{"compound": "GeSiN2O", "space_group": "P21", "system": "+0.75% biaxial strain in the (010) plane", "method": "DFT-PBEsol", "a [Å]": 5.412, "unit cell dimension b [Å]": 4.979, "lattice parameter c [Å]": 5.429, "D_calc [g cm⁻³]": 3.679, "average nearest-neighbor distance [Å]": 1.701, "smallest first-neighbour distance of silicon [Å]": 1.637}